- bare Ir(111), band of the antisymmetric C-H stretch of CH3 bonded to Pt (4 modes per cell) at the reacting site after the step Pt(MeCp)Me3 → Pt(MeCp)Me2* + Me*, 1.0 nm² cell: r2SCAN+rVV10 (remark: other bonds also changed, which the equation doesn't show; the product may have lower forms) ⟨d⟩ of the stretching bonds 1.092 angstrom, bond-projected interatomic force constant in Cartesian coordinates 30.5 eV/Å²
- TS for inward diffusion of S into FM Co(0001), 2.1 sulfur atoms per square nanometre, between its most stable site on the surface and its most stable site 2.15 to 4.3 Å down: rev-vdW-DF2 (remark: the saddle leads to a state with a displaced host atom) S local-mode frequency, lower of two normal to the migration path, host frozen 193 1/cm, vibrational wavenumber of S in the frozen host (upper of two modes normal to the path) 384 1/cm
- a Si dangling bond (backed by two Si and one O) with added Cl near the interface of HfO2/SiO2 on Si(001), 0.5 Å into the Si from interface 4, the lower (001) face of Si against SiO2: r2SCAN meta-GGA (remark: one site in one model; the site was built around H, so may be tight; a lower structure may be missing; not checked against measurements) passivation energy E_pass vs. molecular Cl2 (E_F = E_v + E_g/2 of Si, exothermic if negative) -3.18 eV, passivation reaction energy ΔE_r (products minus reactants, HCl source, 1/2 H2 by-product, E_F at mid-gap of Si) -2.21 eV
- 4H-carborundum [P63mc, #186], Si(C)–O(i), h configuration on the C sublattice, M(q = +2) = 0 μ_B, M(q = +1) = 1 μ_B, with the q = +1 state metastable: r2SCAN meta-GGA (remark: one charge is never the lowest (negative U); such barriers missed their lab check, and real ones can be far lower) classical hole-capture energy barrier from the crossing of the configuration-coordinate curves, initial charge +1 0.00 eV, Marcus barrier for hole capture in charge state +1 0.01 eV
- monoclinic ZrO2 [P21/c], Mg on Zr's site next to Nb on Zr's site, charge -1, atom: O with 1 Nb at 1.85 Å, 1 Mg at 2.11 Å and 1 Zr at 2.22 Å, 1.9 Å from the defect: r2SCAN meta-GGA ground-state Bader charge of O -1.19 e, O Bader charge variation ΔQ with respect to the perfect lattice 0.11 e
- wurtzite aluminium nitride [P63mc, #186], O(N)–Sc(Al), charge 0, spin 1/2, about C1 symmetry, nucleus: Al with 4 N at 1.87 to 1.91 Å, 3.0 Å from the atom with the most spin: DD-PBE0 on HSE06 geometries ²⁷Al nuclear quadrupole coupling constant (NQCC) -2.36 MHz, Voronoi spin population of the atom 0.063 electrons
- nickel (Ni) [Fm-3m, #225], diffusion of interstitial sulfur, FM order, S2 atmosphere at 1 bar, ideal dilute solution model, compound phases excluded: PBEsol + harmonic transition-state theory on rescaled RPBE geometries and vibrations (remark: not checked against measurements) log10 permeability in atoms/(m·s) at 100 °C -11.2, log10 permeability in atoms/(m·s) at 400 °C 2.0, log10 permeability in atoms/(m·s) at 800 °C 8.1
- Y-P co-doped m-HfO2 (P21/c), 9.38 cat% Y and 9.38 cat% P, σ = 0, single SQS configuration, Hf26Y3P3O64: HSE06 on r2SCAN+rVV10 geometries (remark: not checked against measurements) calculated energy band gap (counting any defect levels) 5.38 eV
- α-cristobalite SiO2(101) with 2.4 OSiMe3 and 2.4 OH per nm², reaction O-H* + AlMe3 → O-AlMe2* + CH4 (first ligand exchange), 1.63 nm² cell: transition-state theory on HSE06-D3(BJ)//r2SCAN+rVV10 with a ωB97M-V cluster correction (remark: r2SCAN+rVV10 missed its lab check on barriers) log10(k/s⁻¹) from the adsorbed state at 300 °C 6.6, log10(k/s⁻¹) from the adsorbed state at 400 °C 7.3
- bare Al(111), band of the Ru-C stretch of CH2 bonded to C and Ru (mixed with the skeletal bend at C bonded to three C and Ru; the lower in wavenumber of 2 such; one mode per cell) at the reacting site after the step Ru(dmbd)(CO)3 → Ru(dmbd)(CO)2* + CO* (dmbd = 2,3-dimethylbutadiene), 1.1 nm² cell: rev-vdW-DF2 (remark: such values missed their lab check in r2SCAN+rVV10; the product may have lower forms) band position (harmonic approximation) 313 1/cm
- alpha-germanium, As(Ge)–v(Ge), at the measured lattice, charge -2, spin 1/2, about Cs symmetry, nucleus: Ge with 4 Ge at 2.45 to 2.46 Å, 4.28 Å from the atom with the most spin, mean of 2 alike: r2SCAN on HSE06 geometries (remark: probably depends on the cell's size; sensitive to the k-mesh) Voronoi spin population of the atom 0.019 electrons
- perovskite SrZrO3 with 1 Zn for Zr and 2 Nb for Zr in 8 formula units, lowest arrangement found, stress-free, space group P-1, pseudocubic axes a ≤ b ≤ c: DFT (PBEsol) (remark: not checked against measurements) lattice constant a 4.044 angstrom, unit-cell dimension b 4.053 angstrom, lattice parameter c 4.062 angstrom, V/f.u. 66.59 Å3, mean interoctahedral B–X–B bond angle 157.1 deg, largest departure of a unit-cell angle from 90° 0.4 deg
- amorphous InGaZnO4 with a surface OH density of 6.9 nm⁻², band of the Si-O stretch of OH bonded to Ga and Si (one mode per cell) at the reacting site after the step O-SiH2(NHtBu)* + H2O → O-SiH2(OH)* + tBuNH2 (earlier: SiH2(NHtBu)2 binds at O-H and loses NHtBu as tBuNH2), 1.2 nm² per periodic cell: r2SCAN+rVV10 (remark: one small patch, and a learned potential made the glass; the product may have lower forms) ⟨d⟩ of the stretching bonds 1.671 angstrom, bond-projected interatomic force constant in Cartesian coordinates 20.9 eV/Å²
- Mo3Al [Pm-3n, #223], carbon trapped by the molybdenum vacancy, C coordinated by 4 Mo and 2 Al, vacancy formation energy included, C referenced to diamond and removed Mo to elemental Mo: RPBE on rescaled r2SCAN geometries (remark: not checked against measurements) dissolution energy neglecting zero-point vibrations 3.86 eV
- beta-gallium sesquioxide [C2/m, #12], Be(Ga)–Be(Ga), charge -1, spin 1/2, on the Ga site with 4 O at a mean 1.84 Å and the Ga site with 4 O at a mean 1.84 Å, about Cs symmetry, nucleus: O with 1 Be at 1.64 Å and 2 Ga at 1.90 to 1.93 Å, 2.7 Å from the atom with the most spin, mean of 2 alike: DD-PBE0 on HSE06 geometries Fermi contact hyperfine coupling a_iso of ¹⁷O -2.57 MHz, uniaxial hyperfine constant b of the oxygen-17 nucleus (A∥ = a + 2b) -3.81 MHz, electric quadrupole interaction constant eQV_zz/h of O-17 4.83 MHz, Voronoi spin population of the atom 0.019 electrons
- amorphous Ga-Zn oxide (Ga:Zn = 2:1), Zn atom (with a share of the trapped electrons; neighbours O at 2.01, 2.01 and 2.23 Å; nearest metal Ga at 2.49 Å; 1.6 Å from the defect) at an O vacancy (charge 0; the missing O was bonded to 2 Ga and 1 Zn; nearest metals Zn at 1.6 Å, Ga at 1.7 Å, Ga at 2.4 Å, Ga at 3.1 Å and Ga at 3.2 Å): LAK on r2SCAN geometries (remark: such values missed their lab check; a learned potential made the glass) ⁶⁷Zn NMR quadrupolar coupling parameter C_Q 25.3 MHz, quadrupole asymmetry parameter η 0.25
- a-La2O3, reaction La-O + NH3 → La-NH2 + H-O of one molecule with one La-O bond, at one representative 2.34 Å La–O bond, attacked La coordinated by 7 O, leaving O by 4 La at 96°, 102° and 102° to that bond: transition-state theory on r2SCAN+rVV10 (remark: not checked against measurements; a learned potential made the glass; other bonds change too; may be several orders of magnitude too high; the search is unsure in glasses with a metal; the attacked bond doesn't fully break; a higher saddle may lie on the way; no tunnelling or back reaction) decadic logarithm of the rate in s⁻¹, normalised per bond, with the dissolved molecules in equilibrium with 1 bar of gas at 25 °C -15.6
- gas-phase protolysis NiCp(NO) + HI → NiI(NO) + CpH: PBE0-D3(BJ)//ωB97X-D3(BJ) (remark: the same calculation in ωB97M-V missed its lab check on transition metals' reaction enthalpies; spin-contaminated) ΔH_rxn at 298 K 20.4 kJ/mol
- elemental tantalum (Ta) [Im-3m, #229], substitutional Y on the Ta site at the 1/2⟨111⟩ screw dislocation, 1/2⟨111⟩ dislocation, line along ⟨111⟩, one defect every 8.5 Å along the dislocation: DFT (PBEsol) shortest bond length of Y at the dislocation core 2.88 angstrom, Löwdin atomic charge of Y at the dislocation core -0.35 e, separation between the most favourable binding site and the centre of the dislocation core 1.4 angstrom, excess Voronoi volume of its most stable site in the clean dislocation core 2.5 %
- an extra Ge atom in hydrogenated amorphous silicon, with 10% H, mean over cells' lowest sites: r2SCAN meta-GGA (remark: not checked against measurements; a learned potential made the glass; charge or spin leaves the guest in some cells; a charge between them is left out, as it didn't stay on the guest) (2+/0) CTL above the VBM 0.15 eV
- bare WC(0001), ending in W, ordered monolayer of the carboxylic acid C7H6O2 (R-COOH → RCOO* + ½ H2, R = phenyl), coverage 3.42 molecules nm⁻², 1 per surface cell: rev-vdW-DF2 (remark: this kind of calculation missed its lab check; such changes were mostly too negative) work function shift ΔΦ on coating -1.65 eV
- reaction Ti(N(CH3)2)3(Cp)* → Ti(N(CH3)2)3* + (Cp)* on Si-terminated C54-TiSi2(111) precovered with 8.8 Cl per nm², slab cell with a surface area of 1.82 nm²: optB88-vdW//rev-vdW-DF2 (remark: the same calculation in rev-vdW-DF2 missed its lab check on clean surfaces' barriers; the surface itself rearranges; counts from the reactant's rearranged layer; may include a further rebuilding of the surface; a lower path may have been missed) E_TS − E(gas-phase reactant) 0.58 eV
- bare β-Si3N4(0001), reaction H2O → OH* + H* (dissociative adsorption), A_cell = 1.50 nm²: HSE06-D3(BJ)//r2SCAN+rVV10 calculated gap between the highest occupied and lowest unoccupied levels of the unreacted thin slab (surface states included) 3.77 eV, E_HOMO − E_vac of the slab before the reaction step -6.76 eV, vacuum-referenced LUMO level of the slab prior to the reaction -2.99 eV
- rhodium aluminide (RhAl) [Pm-3m, #221], unsupported 5.05-nm-thick nanosheet with (110) faces, made, thickness of 24 atomic planes: r2SCAN meta-GGA DOS at E_F 0.233 states/(eV atom)